DFT results

Crystal & Method & Remark & Thermochemical threshold at 0 K [eV] \\
\hline
gas-phase ion-pair formation e⁻ + S(OiPr)2 → S(OiPr)⁻ + OiPr⁺ (rearranged) + e⁻ & B2GP-PLYP-D3(BJ)//ωB97X-D3(BJ) & not checked against measurements & 6.75 \\